crystal & symmetry & theory & remark & ΔEf [eV/atom] & measured \\
\hline
barium zirconium nitride BaZrN₂ & P4/nmm, tetragonal & HSE06 & doubtful: it includes the strain energy of another functional's geometry & -1.43 & - \\
Li₂GeSe₂Te & Imm2, orthorhombic & PET-OMAD-S (machine-learned potential) & - & -0.68 & - \\
lithium copper gallium selenide LiCuGa₂Se₄ & I4̄, tetragonal & HSE06 & - & -0.84 & - \\
ordered Zn₂Ta₀.₅Nb₀.₅N₃ & Cm, monoclinic & GAM & doubtful: it includes the strain energy of another functional's geometry & -0.10 & - \\
SrLi4P2 & R-3m & HSE06 & - & -0.93 & - \\
ordered Ga₁.₇₅Al₀.₂₅NP & P3m1, trigonal & PBEsol & - & -0.32 & - \\
Ca4YScS6 & C2/m & r2SCAN & - & -2.35 & - \\
Zn₂SnTeSe₃ & Cm, monoclinic & PBEsol & - & -0.43 & - \\
InAl₂CNO & R3̄m, rhombohedral & LDA & - & -1.08 & - \\
manganese(II) carbodiimide & R3̄m, rhombohedral & WC & doubtful: it includes the strain energy of another functional's geometry & -0.11 & - \\
RuRhCdSn & F-43m & SOGGA11 & - & -0.12 & - \\
GaSbSeTe2 & C2/m & r2SCAN+rVV10 & - & -0.28 & - \\
Sn2S3Te & Pm & rVV10 & - & -0.35 & - \\
Al₄NPSb₂ & Pm, monoclinic & MACE-MPA-0 (machine-learned potential) & - & -0.36 & - \\
dirubidium manganese tetrafluoride & I4/mmm, tetragonal & r2SCAN & - & -2.99 & - \\
lithium scandium nickel germanide LiScNiGe & F4̄3m, cubic & rVV10 & - & -0.58 & - \\
ordered Hf₀.₅Zr₀.₂₅Ti₀.₂₅O₂ & Cmm2, orthorhombic & PBEsol & - & -3.37 & - \\
Sr3Ca3GeS8 & R-3m & PBEsol & - & -1.77 & - \\
CaB₂Te₄ & Cccm, orthorhombic & r2SCAN & - & -0.32 & - \\
titanium copper germanide TiCu₂Ge & P4/mmm, tetragonal & PBEsol & - & -0.29 & - \\
ordered In₀.₅Al₀.₅As₀.₂₅Sb₀.₇₅ & P3m1, trigonal & rev-vdW-DF2 & doubtful: it includes the strain energy of another functional's geometry & -0.13 & - \\
ordered InAs₀.₇₅P₀.₂₅ & Cm, monoclinic & PBEsol & - & -0.19 & - \\
Ti3PdAg2 & P4/mmm & LDA & doubtful: it includes the strain energy of another functional's geometry & -0.14 & - \\
rock-salt magnesium selenide & - & RPA@r2SCAN & - & -1.52 & formation enthalpy -272 kJ/mol (NaCl type (B1), 298 K) \\